GGA-PBEsol gives HgMg2S3 (P3m1) a bulk modulus of 59 GPa.
r²SCAN gives L21 TiCu2Al (at a pressure of 8 GPa) a density of states within about 0.2 eV of the Fermi level of 0.388 states/eV per atom and a mean Fermi velocity of 5.371 10⁵ m/s.